DFT results

Task: estimate the r²SCAN+rVV10 result for 3-atom Ir cluster on H-passivated Si(110) with one H per surface Si atom (most stable isomer identified, with any surface reaction) (remark: this method missed its lab check; it reacts with the surface, and a lower structure may well be missing).
Answer: binding energy per atom against isolated adatoms (positive if bound) 1.05 eV, energy per atom relative to the bulk metal 1.09 eV and binding energy per atom against free atoms (positive if bound) 6.49 eV

Task: estimate the PBEsol result for Rh6 cluster on Ru(0001) (putative global minimum, unreacted with the surface) (remark: the same calculation in r2SCAN+rVV10 missed its lab check).
Answer: binding energy per atom against isolated adatoms (positive if bound) 0.56 eV, energy to detach one atom as an isolated adatom 0.95 eV, energy per atom relative to the bulk metal 0.40 eV, binding energy per atom against free atoms (positive if bound) 6.28 eV and energy to split into adsorbed clusters of 3 and 3 atoms 1.41 eV

Task: estimate the r²SCAN+rVV10 result for a 2-atom Sn cluster on hydroxylated α-Al2O3(0001), with 15.3 bridging OH per nm² (lowest form found, unreacted with the surface) (remark: this method missed its lab check).
Answer: binding energy per atom against isolated adatoms (positive if bound) 0.70 eV, energy to detach one atom as an isolated adatom 1.39 eV and binding energy per atom against free atoms (positive if bound) 2.07 eV

Q: What does HSE06+D3(BJ)//r²SCAN+rVV10 give for a 6-atom Cu cluster on α-cristobalite SiO2(101) with 4.9 single silanols per nm² (lowest form found, unreacted with the surface) (remark: the same calculation in r2SCAN+rVV10 missed its lab check)?
A: The binding energy per atom against isolated adatoms (positive if bound) is 1.55 eV, the binding energy per atom against free atoms (positive if bound) is 1.96 eV and the energy to split into adsorbed clusters of 4 and 2 atoms is 1.84 eV.

Task: estimate the PBEsol result for 6-atom Ir cluster on the TiN(111) surface terminated with a monolayer of O substituting for the next N layer (putative global minimum, unreacted with the surface) (remark: the same calculation in r2SCAN+rVV10 missed its lab check; rests on an intact structure that is metastable against reacting with the surface; an idealized termination).
Answer: binding energy per atom against isolated adatoms (positive if bound) 3.12 eV, energy to detach one atom as an isolated adatom 4.47 eV, energy to split into adsorbed clusters of 4 and 2 atoms 5.34 eV and energy to split into adsorbed clusters of 3 and 3 atoms 5.83 eV

Q: What does PBEsol give for Ir_5 on single-layer MoS<sub>2</sub> (putative global minimum, unreacted with the surface) (remark: the same calculation in r2SCAN+rVV10 missed its lab check; the program warned about an electronic state)?
A: The binding energy per atom against isolated adatoms (positive if bound) is 1.47 eV, the energy to detach one atom as an isolated adatom is 2.25 eV, the energy per atom relative to the bulk metal is 2.82 eV and the binding energy per atom against free atoms (positive if bound) is 5.56 eV.